DFT results

| Crystal | Symmetry | Functional | Remark | Calculated band gap E_g [eV] |
|---|---|---|---|---|
| CsRbGaAlSe4 | C2 | hybrid DFT (HSE06) | - | 3.43 |
| LaPaNi2Si2 | P-3m1 | DFT (r2SCAN) | - | 0.00 |
| Ba2Ca5AgW8O32 | P1 | r²SCAN+U+rVV10 | - | 0.83 |
| Tb5ZrN6 | P6_3/mmc | DFT (r2SCAN) | 4f levels left out | 0.00 |